Computed values

Calculations on orthorhombic BiLiO₂ (space group Ibam, No. 72) with r²SCAN (remark: or more) yield an electron effective mass in the heaviest direction of 50 m₀ and a hole effective mass in the heaviest direction of 50 m₀. Calculations on tetragonal Be₁₂Sc (space group I4/mmm, No. 139) with r²SCAN yield a root-mean-square Fermi speed ⟨v_F²⟩^(1/2) of 6.85 10⁵ m/s and an anisotropy ratio of the plasma frequency (max/min) of 1.34.